Calculated properties

At the ωB97M-V//r2SCAN+rVV10 with a CCSD(T) cluster correction level, the etch step (*O)2SiF(OH) + HF(g) + H2O(g) → (*O)2SiF2 + H2O(g) + H2O(g) (HF replacing OH, with H2O as the proton's relay) on amorphous SiO2 with 4.1 OH per nm² (at a site where one Si atom starts bonded to F at 1.59, O at 1.59, O at 1.61, O at 1.63 Å, 1.45 nm² cell) (remark: r2SCAN+rVV10 missed its lab check on barriers; one patch of a glass that a learned potential made; one site of one small amorphous model; the products lie above the transition state; the reference surface relaxed to a lower form; the saddle covers only part of the step; the surface is metastable, as it has a lower form) shows an activation barrier (from the adsorbed state) of 0.66 eV, a transition-state energy (relative to the separated reactants) of -0.50 eV and an overall barrier (largest rise from any state to a later one, desorption included) of 1.00 eV.
According to HSE06-D3(BJ)//r2SCAN+rVV10 with a CCSD(T) cluster correction, the reaction SiHCl(g) + H* → SiH2Cl* (insertion in a surface bond) at a surface Si atom on hydrogen-covered (111) surface of silicon (1.15 nm² cell) (remark: not checked against measurements) has an activation barrier (from the adsorbed state) of 0.05 eV, a transition-state energy (relative to the separated reactants) of -0.48 eV and a reverse barrier of 1.96 eV.